r2SCAN+D3(BJ)-ATM gives a silicon substitutional on phosphorus (Si<sub>P</sub>) (next to 1 Al and 3 In) in InAl<sub>3</sub>P<sub>2</sub>As<sub>2</sub> [R3m] (1/8 substitution) (remark: doubtful: the moment doesn't fit the electron count, so bands are partly filled on this k-mesh) a M<sub>tot</sub> per cell of 0.556 Bohr magnetons and a largest on-site spin moment of 0.126 Bohr magnetons.

r2SCAN gives a neutral indium vacancy defect (Vac<sub>In</sub>) (site 4 of 7) in In<sub>7</sub>AlP<sub>7</sub>As [Pm] (supercell size: 32 atoms) (remark: doubtful: the moment doesn't fit the electron count, so bands are partly filled on this k-mesh) a M<sub>tot</sub> per cell of 1.554 Bohr magnetons and a largest on-site spin moment of 0.350 Bohr magnetons.

PBEsol gives a neutral antimony vacancy defect (Vac<sub>Sb</sub>) (site 2 of 2) in Al<sub>6</sub>P<sub>3</sub>AsSb<sub>2</sub> [Pm] (supercell size: 24 atoms) (remark: doubtful: the moment doesn't fit the electron count, so bands are partly filled on this k-mesh) a M<sub>tot</sub> per cell of 0.626 Bohr magnetons and a largest on-site spin moment of 0.029 Bohr magnetons.

PBEsol gives a lead substitutional on manganese (Pb<sub>Mn</sub>) in Rb<sub>2</sub>MnF<sub>5</sub> [P4/mmm] (1/4 substitution) a M<sub>tot</sub> per cell of 3 Bohr magnetons and a largest on-site spin moment of 3.281 Bohr magnetons.

r2SCAN+D3(BJ) gives Cl substituting for O in a sheet of TeO3 (1 in 24) (remark: doubtful) a M<sub>tot</sub> per cell of 0.500 Bohr magnetons and a largest on-site spin moment of 0.067 Bohr magnetons.

LDA predicts that a neutral Ni vacancy (site 4 of 4) in RhCoNi4Al6 [Pmm2] (24-atom cell) (remark: doubtful) has a M<sub>tot</sub> per cell of 0.019 Bohr magnetons.

r2SCAN+D4 gives a neutral silver self-interstitial (Ag<sub>i</sub>) in LiAgCl<sub>2</sub> [P-4m2] (supercell size: 32 atoms) a M<sub>tot</sub> per cell of 1 Bohr magnetons and a largest on-site spin moment of 0.128 Bohr magnetons.

r2SCAN predicts that Fe substituting for Mn in MnO [R-3m] (under -3.6% of biaxial strain in the (0001) plane, 1 in 14) has a M<sub>tot</sub> per cell of 1 Bohr magnetons and a largest on-site spin moment of 4.417 Bohr magnetons.

SOGGA predicts that a manganese substitutional on titanium (Mn<sub>Ti</sub>) in baddeleyite-type titania (1/8 substitution) has a M<sub>tot</sub> per cell of 3 Bohr magnetons and a largest on-site spin moment of 2.689 Bohr magnetons.

vdW-DF-cx gives a neutral interstitial copper atom (Cu<sub>i</sub>) in ordered Ga<sub>0.2</sub>Al<sub>0.8</sub>Sb [I-4] (supercell size: 30 atoms) (remark: doubtful) a M<sub>tot</sub> per cell of 0.000 Bohr magnetons and a largest on-site spin moment of 0.000 Bohr magnetons.

r2SCAN predicts that a nitrogen substitutional on oxygen (N<sub>O</sub>) in SrCu<sub>2</sub>O<sub>2</sub> [I4<sub>1</sub>/amd] (with 12.5% nitrogen) has a M<sub>tot</sub> per cell of 1 Bohr magnetons and a largest on-site spin moment of 0.327 Bohr magnetons.

r2SCAN gives a neutral cadmium vacancy defect (Vac<sub>Cd</sub>) (next to 2 Cl and 4 O) in Cd<sub>5</sub>B<sub>3</sub>O<sub>9</sub>Cl [Cm] (supercell size: 36 atoms) a M<sub>tot</sub> per cell of 2 Bohr magnetons and a largest on-site spin moment of 0.137 Bohr magnetons.

LMBJ predicts that a gallium substitutional on silicon (Ga<sub>Si</sub>) in magnesium orthosilicate [Cmc2<sub>1</sub>] (1/6 substitution) has a M<sub>tot</sub> per cell of 1 Bohr magnetons and a largest on-site spin moment of 0.297 Bohr magnetons.

SOGGA11 predicts that La substituting for Ba in Rb2BaO2 [C2/m] (1 in 7) (remark: doubtful) has a M<sub>tot</sub> per cell of 0.000 Bohr magnetons and a largest on-site spin moment of 0.000 Bohr magnetons.

GAM gives a zinc substitutional on silicon (Zn<sub>Si</sub>) in eulytite (bismuth orthosilicate) (1/6 substitution) a M<sub>tot</sub> per cell of 2 Bohr magnetons and a largest on-site spin moment of 0.141 Bohr magnetons.

PBEsol gives a neutral fluorine vacancy defect (Va<sub>F</sub>) (next to 2 V) in Rb<sub>2</sub>VF<sub>4</sub> [I4/mmm] (supercell size: 28 atoms) a M<sub>tot</sub> per cell of 0.904 Bohr magnetons and a largest on-site spin moment of 2.423 Bohr magnetons.